DFT results

GGA-PBEsol gives Zn on C's site in 4H-SiC in P63mc (4H polytype, hexagonal (h) C site, charge -1, 1 unpaired electron) (remark: rough, as its electronic state depends on the k-points; sensitive to a small gap between the defect's levels) a radial force constant k<sub>r</sub> between Zn and each of its 2 nearest Si neighbours of 13.9 eV/Å² and a spring constant for stretching between zinc and the 3rd to 4th closest silicon atoms of 13.1 eV/Å².